Q: What does r2SCAN+rVV10 give for Al₂SSe₂ in I4₁md?
A: The hole conductivity effective mass (directional harmonic mean) is 0.530 m0.

Task: estimate the WC result for ZrNi2Si2 in I4/mmm.
Answer: density of electronic states g(E) within roughly 0.2 eV on either side of the Fermi level 0.596 states/eV per atom

Task: estimate the r²SCAN result for Fe₂CuIO₆ in R3.
Answer: largest single-site spin moment (m_max) 3.856 μB

Q: What does PBEsol give for MoKCs₂BrF₅ in I4mm?
A: The magnetic moment per atom is 0.30 μB/atom.

Q: What does N12-SX give for rubidium potassium lanthanum bromide (RbK₂LaBr₆) in R3 (biaxially strained by +0.5% in the (0001) plane)?
A: The calculated direct band gap is 5.873 eV.

Q: What does r²SCAN give for SiSn in P63mc?
A: The lowest optical phonon frequency at Γ (imaginary shown as negative) is 37.54 cm-1.

Q: What does r²SCAN give for Ca2TeCl2 in P-3m1?
A: The lowest optical phonon frequency at Γ (imaginary shown as negative) is 109.3 cm-1, the average lattice thermal conductivity at 300 K is 1.763 W m-1 K-1, the basal-plane (⊥ c) lattice thermal conductivity at T = 300 K is 1.747 W m-1 K-1, the lattice thermal conductivity parallel to c (300 K) is 1.794 W m-1 K-1 and the κl,avg (300 K, no isotope scattering) is 1.772 W m-1 K-1.

Q: What does BEEF-vdW give for scandium indium yttrium nitride (Sc₂InYN₄) in P4mm?
A: The me* is 0.30 m0.